At the LC-ωPBE-D3(BJ)/SMD//B3LYP-D4 level, the cleavage of the Ti–O bond by H<sub>3</sub>PO<sub>4</sub> in water for the Ti(OH)<sub>2</sub>F-OTi(OH)<sub>3</sub> cluster model of TiO<sub>2</sub> (plus 3 explicit H2O, etchant conc. 1 M, route beginning with attachment of the incoming group to the metal) (remark: this method missed its lab check; no saddle was found, so a constrained structure stands in for it; includes the metal's uptake of water; the metal may hold too few waters; forms with a further bridge, which can be much lower, were left out) shows a ΔG(TS3, Ti–O cleavage) vs. separated reactants at 25 °C of 8.1 kJ mol⁻¹.
At the LC-ωPBE-D3(BJ)/SMD//B3LYP-D4 level, the reaction of the F⁻ anion with Si(CH<sub>2</sub>SiH<sub>3</sub>)(OH)<sub>2</sub>–NHSiH<sub>3</sub> (model compound for SiCN) that cleaves the Si–N linkage in water (microsolvated by 3 extra waters, 1 mol/L etchant, associative route) (remark: this method missed its lab check; in ωB97M-V/SMD it lies below a neighboring minimum, so is no barrier from that side) shows a relative Gibbs energy of TS3 (Si-N scission and H transfer, 25 °C, separated reactants = 0) of 70.4 kJ mol⁻¹.